Computed values

According to r²SCAN, MoMgBiLiO6 (Pnma) has a magnetic moment per atom of 0.0 μB/atom.

At the r²SCAN level, Ac3Cu4Si4 (P-4m2) shows a magnetic moment per atom of 0.0 μB/atom.

At the HSE06 level, ScAuO2 (R-3m) shows a magnetic moment per atom of 0.0 μB/atom.

According to r²SCAN, Nd2La5O10 (P6_3/mmc) (remark: 4f moments left out; the magnetic order is undecided) has a magnetic moment per atom of 0.1 μB/atom.

At the r²SCAN level, TiZnN2 (P3m1) shows a magnetic moment per atom of 0.0 μB/atom.

According to r²SCAN, Nb12Al3C8 (P63/mcm) has a magnetic moment per atom of 0.0 μB/atom.

At the r2SCAN+D4 level, Sr3VSe5 (Pnma) shows a magnetic moment per atom of 0.0 μB/atom.

According to r²SCAN, Rh3SrO6 (Cmcm) (remark: the magnetic order is undecided) has a magnetic moment per atom of 0.0 μB/atom.

At the r²SCAN level, Y5Si3H (P6_3/mcm) shows a magnetic moment per atom of 0.0 μB/atom.

At the r²SCAN level, MoTi7N8 (R-3m) shows a magnetic moment per atom of 0.0 μB/atom.

According to r²SCAN, Ta2ScO6 (P321) has a magnetic moment per atom of 0.1 μB/atom.

According to r²SCAN, Ti6Mg4O4N5 (Cmmm) has a magnetic moment per atom of 0.0 μB/atom.